Simulation summary

Task: estimate the DFT-r2SCAN result for La2YB6 (space group R-3m, #166).
Answer: bulk elastic modulus 127 GPa

Task: estimate the DFT-PBEsol result for Ta5VFeIr (space group Pmm2, #25).
Answer: bulk elastic modulus 245 GPa